Calculated properties

Q: What does HSE06 hybrid DFT give for trigonal TiMo3Se2Te6 [P3m1]?
A: The calculated band gap Eg is 0.0 eV.

Q: What does SOGGA11-X give for monoclinic ZrTeS4 [P2/m]?
A: The calculated band gap Eg is 3.0 eV.

Q: What does DFT (PBEsol) give for tetragonal Cd2Zn3S4Se [I-4m2] (at the lattice parameters of Mg2Zn3S4Se)?
A: The calculated band gap Eg is 1.3 eV.

Task: estimate the DFT-LDA result for tetragonal HfGeO4 [I-4m2].
Answer: calculated band gap Eg 2.9 eV

Q: What does HSEsol give for Si2SnGe [Cc] (-2% uniaxial strain along [001])?
A: The calculated band gap Eg is 0.7 eV.

Task: estimate the HSE06 hybrid DFT result for rhombohedral titanium platinum nickel germanide (Ti2PtNiGe2) [R3m].
Answer: calculated band gap Eg 1.2 eV

Q: What does HSEsol give for trigonal magnesium palladium antimonide (Mg2Pd3Sb) [P-3m1] ((0001) in-plane biaxial strain of -1.2%)?
A: The calculated band gap Eg is 0.0 eV.

Q: What does HSE06 hybrid DFT give for cubic cesium strontium mercury chloride (Cs2SrHgCl6) [Fm-3m]?
A: The calculated band gap Eg is 4.1 eV.

Q: What does HSE06 hybrid DFT give for cubic intermetallic Au4In7Pd [P-43m]?
A: The calculated band gap Eg is 0.0 eV.

Task: estimate the B3LYP result for trigonal magnesium zinc oxide (MgZn5O6) [P-3m1] (uniaxially strained by +1% along [0001], zero transverse strain).
Answer: calculated band gap Eg 3.4 eV

Task: estimate the DFT (PBEsol) result for orthorhombic CaZr2TeO8 [Cmmm] ((001) in-plane biaxial strain of +3%).
Answer: calculated band gap Eg 1.8 eV

Task: estimate the evGW@r2SCAN result for triclinic ZnTlAlSe3Te [P1] (-1.5% (001) biaxial strain, out-of-plane dimension fixed).
Answer: calculated band gap Eg 1.5 eV